Computed values

the MgZnO2(10-10) surface (R-3m, #166) (5.2 Å film) was studied in rev-vdW-DF2 (remark: doubtful: it includes the strain energy of another functional's geometry), where its surface energy equals 1.9 J/m².